Computed values

We ran HSE06 hybrid DFT on zinc-blende tin telluride and found that its calculated energy band gap is 0.3 eV. Experimentally, SnTe (NaCl type, Fm-3m) has a band gap of 0.3 eV.
We ran r2SCAN meta-GGA on tetragonal B<sub>4</sub>CrMoNb<sub>4</sub> in P4/m, No. 83 (on the lattice of Nb4CrFeB4) and found that its mean density of states in a window of roughly ±0.2 eV centred on E<sub>F</sub> is 0.308 states/eV per atom.
When La2Cr2CSi2 in I4/mmm is calculated with BLYP, the calculated energy band gap is 0.0 eV.
When tetragonal OS<sub>2</sub>Sc<sub>2</sub> in P4/nmm, No. 129 (+3.6% biaxial strain in the (001) plane, other dimensions held) is calculated with HSEsol, the calculated min. direct gap is 1.039 eV.